{"formula": "Ca₂CdO₃", "sg": "P3̄m1", "case": "constrained to the Ca₂MgO₃ lattice", "xc": "r2SCAN meta-GGA", "mean nearest-neighbour (NN) spacing [Å]": 2.297, "mean distance d_avg of the 6 nearest atoms from the Cd site [Å]": 2.308}